{"formula": "a-InGaZnO4 (cooling rate 270 K/ps)", "case": "O atom (bonded to 1 In, 1 Ga and 1 Zn; 3.56 Å from the defect) at interstitial H (charge -1; as a hydroxyl; nearest metals Ga at 2.4 Å, In at 2.6 Å, In at 2.6 Å, Zn at 3.0 Å and Ga at 3.2 Å)", "xc": "LAK on r2SCAN geometries", "remark": "such values missed their lab check; a learned potential made the glass; it may ionize in a larger cell; metals trap two of the electrons, and in HSE06 such forms are almost never as stable as charge +1; includes a lasting rearrangement of the glass", "¹⁷O quadrupole coupling constant (C_Q) [MHz]": 3.92}
{"formula": "glassy In2O3", "case": "O atom (bonded to 3 In; to 4 In without the defect; 1.82 Å from the defect) at interstitial H (charge -1; as a hydroxyl; nearest metals In at 2.6 Å, In at 2.7 Å, In at 2.8 Å, In at 2.9 Å and In at 3.0 Å)", "xc": "LAK on r2SCAN geometries", "remark": "such values missed their lab check; a learned potential made the glass; metals trap two of the electrons, and in HSE06 such forms are almost never as stable as charge +1; includes a lasting rearrangement of the glass", "¹⁷O quadrupole coupling constant (C_Q) [MHz]": -2.24}
{"formula": "amorphous In-Ga-Zn oxide (In:Ga:Zn = 2:1:1)", "case": "O atom (bonded to 4 In; 2.63 Å from the defect) at an O vacancy (charge 0; the missing O was bonded to 3 In; nearest metals In at 1.7 Å, In at 1.9 Å, In at 2.3 Å, In at 3.1 Å and Ga at 3.3 Å)", "xc": "LAK on r2SCAN geometries", "remark": "such values missed their lab check; a learned potential made the glass", "¹⁷O quadrupole coupling constant (C_Q) [MHz]": 2.93}
{"formula": "a-In–Ga–Zn–O with cation ratio In:Ga:Zn = 1:1:2", "case": "O atom (bonded to 1 In, 1 Ga and 1 Zn; 3.05 Å from the defect) at interstitial H (charge -1; as a hydroxyl; nearest metals In at 2.5 Å, In at 2.6 Å, Zn at 2.6 Å, Zn at 2.8 Å and In at 2.9 Å)", "xc": "LAK on r2SCAN geometries", "remark": "such values missed their lab check; a learned potential made the glass; metals trap two of the electrons, and in HSE06 such forms are almost never as stable as charge +1", "¹⁷O quadrupole coupling constant (C_Q) [MHz]": 3.98}
{"formula": "amorphous ternary oxide containing indium and gallium in a mole ratio of 3 to 1", "case": "O atom (bonded to 3 In and 1 Ga at 1.91 to 2.29 Å), defect-free quenched configuration #4", "xc": "r²SCAN", "remark": "such values missed their lab check; a learned potential made the glass; the sign means little, as η is near 1", "¹⁷O quadrupole coupling constant (C_Q) [MHz]": -1.87, "electric field gradient asymmetry parameter": 0.98}
{"formula": "amorphous ternary oxide containing indium and gallium in a mole ratio of 1 to 1", "case": "O atom (neighbours Ga at 2.02 Å (which has 5 O), In at 2.17 Å (5 O), In at 2.19 Å (6 O), Ga at 2.27 Å (4 O); 2.37 Å from the defect) at an O vacancy (charge 0; the missing O was bonded to 3 In and 1 Ga; nearest metals Ga at 1.8 Å, In at 1.8 Å, In at 2.2 Å, In at 2.5 Å and Ga at 3.3 Å)", "xc": "HSE06 on r2SCAN geometries", "remark": "such values missed their lab check; a learned potential made the glass", "¹⁷O quadrupole coupling constant (C_Q) [MHz]": 2.57, "electric field gradient asymmetry parameter": 0.86}
{"formula": "a-In–Ga–Zn–O with cation ratio In:Ga:Zn = 5:1:6", "case": "O atom (bonded to 4 In at 2.07 to 2.28 Å), defect-free quenched configuration #2", "xc": "HSE06 on r2SCAN geometries", "remark": "such values missed their lab check; a learned potential made the glass; the sign means little, as η is near 1", "¹⁷O quadrupole coupling constant (C_Q) [MHz]": 2.09}
{"formula": "amorphous ternary oxide containing indium and zinc in a mole ratio of 1 to 1", "case": "O atom (bonded to 2 In and 2 Zn; 2.90 Å from the defect) at an O vacancy holding two H (charge +2; as one H on metal and a hydroxyl; the missing O was bonded to 3 In and 1 Zn; nearest metals Zn at 1.9 Å, In at 2.2 Å, In at 2.2 Å, In at 2.7 Å and Zn at 3.3 Å)", "xc": "r²SCAN", "remark": "such values missed their lab check; a learned potential made the glass; the structure isn't a minimum in HSE06; the sign means little, as η is near 1", "¹⁷O quadrupole coupling constant (C_Q) [MHz]": 1.16, "electric field gradient asymmetry parameter": 0.91}
{"formula": "amorphous ternary oxide containing indium and zinc in a mole ratio of 1 to 3", "case": "O atom (bonded to 1 In and 3 Zn; 2.81 Å from the defect) at an O vacancy holding one H (charge -1; as H on metal; the missing O was bonded to 1 In and 3 Zn; nearest metals Zn at 1.5 Å, Zn at 1.7 Å, Zn at 1.8 Å, Zn at 2.6 Å and Zn at 2.9 Å)", "xc": "HSE06 on r2SCAN geometries", "remark": "such values missed their lab check; a learned potential made the glass; metals trap two of the electrons, and in HSE06 such forms are almost never as stable as charge +1", "¹⁷O quadrupole coupling constant (C_Q) [MHz]": -1.44}
{"formula": "a-In–Ga–Zn–O with cation ratio In:Ga:Zn = 2:2:1", "case": "O atom (bonded to 2 In and 1 Ga; 2.47 Å from the defect) at interstitial H (charge -1; as a hydroxyl; nearest metals Ga at 2.7 Å, In at 2.7 Å, In at 2.8 Å, In at 2.9 Å and In at 3.1 Å)", "xc": "r²SCAN", "remark": "such values missed their lab check; a learned potential made the glass; metals trap two of the electrons, and in HSE06 such forms are almost never as stable as charge +1", "¹⁷O quadrupole coupling constant (C_Q) [MHz]": 5.42, "electric field gradient asymmetry parameter": 0.69}